Simulation summary

| Crystal | Symmetry | System | Functional | Remark | Lattice thermal conductivity suppression (1 − κ$_L$/κ$_L$,0) at room temperature [%] | Increase in thermal resistivity at room temperature [m K/kW] |
|---|---|---|---|---|---|---|
| indium gallium zinc oxide | R3m | Sb substitutional on In, modeled as ordered, 1 x 10^20 defects per cm^3 of charge +2, ignoring phonon scattering by free carriers, mean over all directions | r2SCAN + T-matrix and Boltzmann transport | this method missed its lab check on dopants that give free carriers; the defect's scattering is probably a little low; the real, disordered material conducts heat much less well; probably a little high, from the phonon mesh | 9.0 | 4.0 |